First-principles data

compound & case & theory & remark & ¹¹⁵In NMR quadrupolar coupling parameter C_Q [MHz] & EFG tensor asymmetry \\
\hline
InGaZnO₄ in a low-density amorphous state at 5.24 g/cm³ & In atom (bonded to 5 O; 3.28 Å from the defect) at an O vacancy (charge 0; the missing O was bonded to 1 In, 1 Ga and 1 Zn; nearest metals Ga at 1.5 Å, Zn at 1.7 Å, In at 2.3 Å, Zn at 3.0 Å and Zn at 3.2 Å) & DFT (r2SCAN) & such values missed their lab check, which had only other elements; a learned potential made the glass; the structure isn't a minimum in HSE06 & -148 & 0.64 \\